DFT results

Task: estimate the DFT-r2SCAN result for Cd3HgZn2Te5Se (Cm).
Answer: mean electron mass 0.08 electron masses

Task: estimate the DFT-PBEsol result for KNa2VSe4 (I-42m).
Answer: mean electron mass 0.90 electron masses

Q: What does r2SCAN+D3(BJ) give for Y4O4I3Br (Cm)?
A: The mean electron mass is 1.22 electron masses.

Task: estimate the WC result for LiTiRhGe (F-43m).
Answer: mean electron mass 0.79 electron masses

Q: What does AM05 give for Al8P4As3Sb (P3m1)?
A: The mean electron mass is 0.38 electron masses.

Q: What does GAM give for CsAsSTe (R3m)?
A: The mean electron mass is 0.16 electron masses.

Q: What does DFT-PBEsol give for SnMg3K2P4 (C222)?
A: The mean electron mass is 0.29 electron masses.

Q: What does DFT-PBEsol give for BiNa2RbBr6 (R3)?
A: The mean electron mass is 1.17 electron masses.

Task: estimate the MS2 result for MgSrSe2 (R3m).
Answer: mean electron mass 0.86 electron masses

Q: What does AM05 give for Al2Cd2O5 (Ima2)?
A: The mean electron mass is 0.27 electron masses.

Q: What does TASK give for Be2Si2P3Sb (C2)?
A: The mean electron mass is 0.28 electron masses.

Q: What does AK13 give for SnZnMgO4 (Imma)?
A: The mean electron mass is 0.35 electron masses.

Task: estimate the DFT-PBEsol result for MgAsPN4 (Cc).
Answer: mean electron mass 0.44 electron masses

Q: What does DFT-r2SCAN give for Pb4SeS2Te (Pmmm) (remark: doubtful)?
A: The mean electron mass is 0.18 electron masses.

Q: What does DFT-r2SCAN give for K4Sr4AsPBi2 (I4mm)?
A: The mean electron mass is 0.22 electron masses.

Task: estimate the DFT-r2SCAN result for Mg4SSeTe2 (Amm2).
Answer: mean electron mass 0.27 electron masses